At the DFT (LDA) level, K2AgSbO4 (space group I-4) (+2% biaxial strain in the (001) plane) shows a total energy per atom referenced to zero strain of 4.098 meV atom⁻¹ and an average in-plane normal stress (+ tensile, − compressive) of 1.924 GPa.